LuBiO$_{2}$Cl$_{2}$ (P4mm, #99)
functional: HSE06
calculated smallest direct band-gap energy E$_{g}$,dir: 4.13 eV

AgZn$_{2}$GaS$_{4}$ (I$\bar{4}$, #82)
functional: HSE06
calculated smallest direct band-gap energy E$_{g}$,dir: 2.49 eV

γ-copper(I) iodide
functional: HSE06+D3
calculated smallest direct band-gap energy E$_{g}$,dir: 2.74 eV
D$_{calc}$: 5.96 g/cm3
energy relative to the most stable decomposition products: -55 meV atom⁻¹
measured: band gap = 3.1 eV (approximate value), density = 5.62 g/cm³ (cubic)

Ca$_{2}$AsCl (I4$_{1}$/amd, #141)
functional: r²SCAN+rVV10
calculated smallest direct band-gap energy E$_{g}$,dir: 1.57 eV

magnesium polonide (MgPo) (F$\bar{4}$3m, #216)
functional: HSE06
calculated smallest direct band-gap energy E$_{g}$,dir: 1.88 eV

PdPBr (Cmcm)
functional: r²SCAN
calculated smallest direct band-gap energy E$_{g}$,dir: 0.75 eV

MgZn7C4O16 (Pm)
functional: HSE06
calculated smallest direct band-gap energy E$_{g}$,dir: 5.17 eV

cesium calcium phosphate (CsCaPO$_{4}$) (P31c, #159)
functional: r²SCAN+rVV10
calculated smallest direct band-gap energy E$_{g}$,dir: 4.72 eV

Re$_{2}$TeSe$_{3}$ (P$\bar{1}$, #2)
functional: HSE06
calculated smallest direct band-gap energy E$_{g}$,dir: 1.68 eV

Tl$_{2}$TeCl$_{6}$ (Fm$\bar{3}$m, #225)
functional: HSE06
calculated smallest direct band-gap energy E$_{g}$,dir: 3.36 eV

sodium pentafluorotellurate(IV) (NaTeF$_{5}$) (Cm, #8)
functional: r²SCAN
calculated smallest direct band-gap energy E$_{g}$,dir: 6.29 eV

CsBaAs (F$\bar{4}$3m, #216)
functional: HSE06
calculated smallest direct band-gap energy E$_{g}$,dir: 1.63 eV

Mg$_{2}$ZnO$_{3}$ (P$\bar{3}$m1, #164)
functional: HSE06
calculated smallest direct band-gap energy E$_{g}$,dir: 5.08 eV

BiCd$_{2}$O$_{2}$(PO$_{4}$) (Pna2$_{1}$, #33)
functional: r²SCAN
calculated smallest direct band-gap energy E$_{g}$,dir: 3.26 eV

Ba$_{2}$TaSbO$_{6}$ (Fm$\bar{3}$m, #225)
functional: HSE06
calculated smallest direct band-gap energy E$_{g}$,dir: 2.81 eV

Cs$_{2}$Al$_{2}$O(PO$_{4}$)$_{2}$ (P$\bar{1}$, #2)
functional: r²SCAN
calculated smallest direct band-gap energy E$_{g}$,dir: 5.88 eV

RbBi$_{2}$Br$_{7}$ (P$\bar{1}$, #2)
functional: HSE06
calculated smallest direct band-gap energy E$_{g}$,dir: 3.74 eV

K$_{4}$UO$_{5}$ (P$\bar{1}$, #2)
functional: HSE06
calculated smallest direct band-gap energy E$_{g}$,dir: 4.08 eV

HgZn$_{2}$F$_{6}$ (Pnma, #62)
functional: HSE06
calculated smallest direct band-gap energy E$_{g}$,dir: 4.30 eV

Hg2CdF6 (I4/mmm)
functional: HSE06
calculated smallest direct band-gap energy E$_{g}$,dir: 3.43 eV

KBiO$_{2}$ (C2/c, #15)
functional: HSE06
calculated smallest direct band-gap energy E$_{g}$,dir: 2.61 eV

NbSe$_{2}$Br$_{2}$ (C2/m, #12)
functional: HSE06
calculated smallest direct band-gap energy E$_{g}$,dir: 1.78 eV

KAs4O6Br (P6/mmm)
functional: HSE06
calculated smallest direct band-gap energy E$_{g}$,dir: 4.48 eV

α-magnesium hydride
functional: HSE06
calculated smallest direct band-gap energy E$_{g}$,dir: 5.79 eV